Calculated properties

formula & system & theory & remark & net spin on all the Hf atoms [electrons] & net spin on all the O atoms [electrons] & net spin on all the Se atoms [electrons] \\
\hline
monoclinic HfO$_2$ & oxygen-site selenium (Se$_{\mathrm{O}}$), q = +3, S = 1/2, 3-fold coordinated O site with a mean Hf–O distance of 2.08 Å, approximate C1 symmetry & PBEsol on HSE06 geometries & this charge is never the stable one & 0.07 & 0.51 & 0.42 \\